Simulation summary

- SOCl2 adsorbed on amorphous SiO2 with 4.1 OH per nm², coverage 0.69 per nm², intact: ωB97M-V//r2SCAN+rVV10 (remark: the same calculation in r2SCAN+rVV10 missed its lab check; one small patch, and a learned potential made the glass; the surface is metastable, as it has a lower form) E_ads (negative for stable adsorption) -0.76 eV